{"compound": "trigonal CaEu2Al6Ge6", "space_group": "P-31m", "system": "-4.5% biaxial strain in the (0001) plane, other dimensions held", "method": "MACE-MPA-0 (machine-learned potential)", "strain-induced change in total energy [meV/atom]": 43.00, "mean biaxial stress (tension positive) [GPa]": -7.799}
{"compound": "Rb2Cu2TiS4", "space_group": "P42/mcm", "system": "+1% biaxial strain in the (001) plane", "method": "PET-OMat-S (machine-learned potential)", "strain-induced change in total energy [meV/atom]": 1.151, "mean biaxial stress (tension positive) [GPa]": 0.768}
{"compound": "Ta2MoO8", "space_group": "Cmm2", "system": "+6.75% shear strain between [010] and [001]", "method": "PET-OMat-S (machine-learned potential)", "remark": "doubtful: the cells may differ in a second way, such as a distortion that only some of them made, so their differences needn't come from the stated change", "strain-induced change in total energy [meV/atom]": 10.39}
{"compound": "Ni3Cu2Zn3", "space_group": "Immm", "system": "-1.5% biaxial strain in the (001) plane", "method": "PET-OMat-S (machine-learned potential)", "strain-induced change in total energy [meV/atom]": 5.309, "mean biaxial stress (tension positive) [GPa]": -4.900}
{"compound": "TiPdSi2", "space_group": "P4/mmm", "system": "-1% biaxial strain in the (001) plane", "method": "MACE-MPA-0 (machine-learned potential)", "strain-induced change in total energy [meV/atom]": 1.422, "mean biaxial stress (tension positive) [GPa]": -1.679}
{"compound": "tetragonal WNi8", "space_group": "I4/mmm", "system": "+2.4% uniaxial strain along [100]", "method": "MEAM (force field)", "strain-induced change in total energy [meV/atom]": 4.591, "uniaxial normal stress (compression negative) [GPa]": 5.133}
{"compound": "tetragonal Mg2ZnO3", "space_group": "I4/mmm", "system": "-1% biaxial strain in the (100) plane", "method": "rigid-ion Morse (force field)", "strain-induced change in total energy [meV/atom]": 2.141, "mean biaxial stress (tension positive) [GPa]": -3.687}
{"compound": "tetragonal Tl2CuCl2Br2", "space_group": "I4/mmm", "system": "+1% biaxial strain in the (110) plane", "method": "MACE-MPA-0 (machine-learned potential)", "strain-induced change in total energy [meV/atom]": 0.507, "mean biaxial stress (tension positive) [GPa]": 0.268}
{"compound": "Zr5Al3", "space_group": "I4/mcm", "system": "-0.75% uniaxial strain along [001]", "method": "r2SCAN", "strain-induced change in total energy [meV/atom]": 0.631, "uniaxial normal stress (compression negative) [GPa]": -1.139}
{"compound": "tetragonal BaSrCo4P8", "space_group": "P4/mmm", "system": "+3% biaxial strain in the (001) plane", "method": "r2SCAN", "remark": "doubtful", "strain-induced change in total energy [meV/atom]": 19.24}
{"compound": "tetragonal Sc2Pd3Ag", "space_group": "P4mm", "system": "-2% biaxial strain in the (001) plane", "method": "MACE-MPA-0 (machine-learned potential)", "strain-induced change in total energy [meV/atom]": 5.965, "mean biaxial stress (tension positive) [GPa]": -2.721}
{"compound": "cubic barium disilicide", "system": "-1.2% biaxial strain in the (001) plane", "method": "PET-OMat-S (machine-learned potential)", "strain-induced change in total energy [meV/atom]": 1.527, "mean biaxial stress (tension positive) [GPa]": -0.836}